With PET-OMat-S (machine-learned potential), we obtain for Al5 Co4 Mo1 [P4/mmm] (-2.4% biaxial strain in the (001) plane) an energy relative to the unstrained cell of 9.962 meV/atom and a mean in-plane stress, positive in tension of -5.066 GPa.

With PET-OMAD-S (machine-learned potential), we obtain for ordered CdSe0.5Te0.5 [P3m1] (+3% biaxial strain in the (11-20) plane, other dimensions held) an energy relative to the unstrained cell of 16.52 meV/atom and a mean in-plane stress, positive in tension of 2.665 GPa.

Calculations on Sr3HfTiO7 [I4mm] (+0.75% biaxial strain in the (110) plane) with DFT-PBEsol yield an energy relative to the unstrained cell of 1.214 meV/atom and a mean in-plane stress, positive in tension of 2.045 GPa.

With PET-OMat-S (machine-learned potential), we obtain for C3 Ge2 Si2 Sn1 [P1] (+1.2% biaxial strain in the (001) plane) an energy relative to the unstrained cell of 3.129 meV/atom and a mean in-plane stress, positive in tension of 2.787 GPa.

Calculations on a two-dimensional crystal of Pt3 S2 Se2 Te2 (+2% biaxial strain in its plane) with PET-OMAD-S+D3(BJ) (machine-learned potential) yield an energy relative to the unstrained cell of 6.421 meV/atom and a mean in-plane stress, positive in tension of 1.299 N/m.

Calculations on Te4 Ti3 [R-3] (+1% biaxial strain in the (0001) plane) with DFT-HSE06 yield an energy relative to the unstrained cell of 0.250 meV/atom and a mean in-plane stress, positive in tension of 0.431 GPa.

With rev-vdW-DF2, we obtain for Nb1 S1 Se5 Ti2 [P3m1] (+3% biaxial strain in the (0001) plane, other dimensions held) an energy relative to the unstrained cell of 16.32 meV/atom and a mean in-plane stress, positive in tension of 3.948 GPa.

Calculations on H-type La2Si2O7 (+0.75% uniaxial strain along [010]) with PET-MAD-S 1.6 (machine-learned potential) yield an energy relative to the unstrained cell of 0.326 meV/atom and a uniaxial stress, positive in tension of 1.042 GPa.

With PET-OMAD-S+D3(BJ) (machine-learned potential), we obtain for As5 S3 Sb1 Se6 [Cm] (+1.5% uniaxial strain along [100]) an energy relative to the unstrained cell of 0.925 meV/atom and a uniaxial stress, positive in tension of 0.955 GPa.

With DFT-PBEsol, we obtain for Ir4 Li1 Mg1 Sn4 [Pmm2] (+1.5% biaxial strain in the (001) plane, other dimensions held) (remark: doubtful) an energy relative to the unstrained cell of 7.218 meV/atom.

Calculations on Fe1 In1 Nb1 Ru1 [F-43m] (+1.5% biaxial strain in the (001) plane) with MACE-MPA-0 (machine-learned potential) yield an energy relative to the unstrained cell of 6.090 meV/atom and a mean in-plane stress, positive in tension of 4.085 GPa.

Calculations on ordered Ga0.2Al0.8As [I-4m2] (+2% uniaxial strain along [110]) with GFN1-xTB (tight binding) yield an energy relative to the unstrained cell of 1.420 meV/atom and a uniaxial stress, positive in tension of 1.068 GPa.

With PET-MAD-S 1.6+D3(BJ) (machine-learned potential), we obtain for Cd3 Mg2 Se3 Te2 [R3m] (-4.5% biaxial strain in the (10-10) plane) an energy relative to the unstrained cell of 24.76 meV/atom and a mean in-plane stress, positive in tension of -2.926 GPa.

With DFT-PBEsol, we obtain for 2H-ScCuO2 (+1.2% shear strain between [1-100] and [11-20]) an energy relative to the unstrained cell of 0.422 meV/atom and a shear stress of 0.878 GPa.

With DFT-r2SCAN, we obtain for MgBi2O6 [P42/mnm] (+2% biaxial strain in the (001) plane, other dimensions held) an energy relative to the unstrained cell of 7.664 meV/atom and a mean in-plane stress, positive in tension of 5.114 GPa.

Calculations on Ag2 Si1 Sn1 Te4 [P1] (+1.5% uniaxial strain along [010]) with DFT-PBEsol yield an energy relative to the unstrained cell of 0.382 meV/atom and a uniaxial stress, positive in tension of 0.273 GPa.